DFT results

DFT (r2SCAN) predicts that a (11-20) slab of AISe (AgInSe₂) (P3m1) (thickness t = 6.4 Å) has an electron affinity of 4.5 eV.
MACE-MPA-0 (machine-learned potential) predicts that Na₂Li₂IrO₄ (C2/m) has a bulk modulus of 59 GPa.
hybrid DFT (HSE06) predicts that F substituting for O (next to 1 Fe and 1 Ti) in SrBiFeTiO6 (R3) (1 in 24) (remark: not the ground state) has a calculated widest gap near the Fermi level of 1.380 eV, a calculated gap between filled and empty levels of 0.387 eV, a net spin moment of the cell of 19 μB and a largest spin moment on one atom of 4.148 μB.
DFT (r2SCAN) gives Cd substituting for Sn in La2Sn2O7 (Fd-3m) (1 in 8) a net spin moment of the cell of 2 μB and a largest spin moment on one atom of 0.251 μB.
r²SCAN+D3(BJ)-ATM gives Zr₃TaS₈ (R-3m) an energy of formation of -1.7 eV per atom.
DFT (r2SCAN) predicts that Hf2NbCN2 (I4mm) has an energy of formation of -1.4 eV per atom.
SG4 gives a neutral Ti vacancy (VTi) in TiCuAl (I4mm) (27-atom supercell) a density of states within about 0.4 eV of the Fermi level of 0.735 states/eV per atom.
HSE12 gives a HgTlCl(100) slab (P4/nmm) (thickness t = 4.4 Å) a calculated band gap of 3.5 eV.
r²SCAN+D3(BJ)-ATM gives a BaAgF₅(001) slab (P-1) (thickness t = 7.6 Å) a calculated smallest direct gap of 1.999 eV.
PET-OMat-S (machine-learned potential) predicts that a neutral Mg-on-Al antisite (MgAl) in Ca₃Mg₂Al (P2/m) (48-atom supercell, elemental reference states) has a defect formation energy of 0.3 eV.
DFT-PBEsol gives a neutral Sb-on-Te antisite (SbTe) in USbTe (P4/nmm) (24-atom supercell) a mean outward shift of the defect site's first shell of neighbours of -0.017 Å and a largest shift of a host atom of 0.032 Å.
DFT (r2SCAN) predicts that the (100) surface of Ti2Pt3Zn (C2/m) (8.2 Å film) has a net moment of 0.1 μB per atom.
DFT-PBEsol predicts that Mg₄TiPt₅ (P4/mmm) has a calculated band gap of 0.0 eV.
DFT (r2SCAN) predicts that a Si₄C₃Ge(100) slab (Pmn2₁) (thickness t = 8.0 Å) has an electron affinity of 4.5 eV.
GW (G0W0 from r²SCAN) gives BiAlO3 (Pcca) a calculated smallest direct gap of 3.738 eV.
SCAN+rVV10 gives a NaIBr₂(11-20) slab (P6₃/mmc) (thickness t = 11.5 Å) a calculated smallest direct gap of 1.700 eV.